Computed values

formula; symmetry; system; method; remark; net magnetization [μB per atom]
KMnCl3 (potassium manganese chloride); P4/mbm, tetragonal; (100) facet, 3.4 Å slab; r²SCAN; not the ground state; 1.00
Rh4Ni3Ge; I4/mmm; (100) surface, 5.7 Å film; GGA-PBEsol; -; 0.26
PuOsB4; Cmmm; -; r²SCAN; not the ground state; 0.80
(001)-oriented CoVO4 surface; C2/m, monoclinic; 5.9 Å slab; GGA-PBEsol; -; 0.33
(110)-oriented FeCoZn surface; I4mm, tetragonal; 10.1 Å slab; r²SCAN; -; 1.46
(110)-oriented Hf3MnN surface; Cmcm, orthorhombic; 9.3 Å slab; HSE06; -; 0.59
U2Co2Sn; P4/mbm, tetragonal; -; PBEsol+SOC; doubtful; 0.12
(100)-oriented Cu2NiO3 surface; Pmmn, orthorhombic; 5.9 Å slab; GGA-PBEsol; not the ground state; 0.09
(001)-oriented V2MoO6 surface; P42/mnm, tetragonal; 16.5 Å slab; HSE06; -; 0.44
HfIrCoAl; I-4m2, tetragonal; -; r²SCAN+rVV10; -; 0.25
Ru4FeIr4; I4/mmm, tetragonal; -; HSE06; -; 0.21
Fe4CoNi2; Fmm2; -; BEEF-vdW; -; 1.88
YFeF6; Fm-3m, cubic; -; N12; -; 0.62
(110)-oriented CrFeSi surface; F-43m, cubic; 5.6 Å slab; MS2; doubtful; 0.78
LiFeAl2O6; C2/m; (010) surface, 12.6 Å film; GGA-PBEsol; not the ground state; 0.30
MgMoF6; C2/m, monoclinic; 2D sheet, thickness 1 layer; r²SCAN+D3(BJ)+SOC; -; 0.25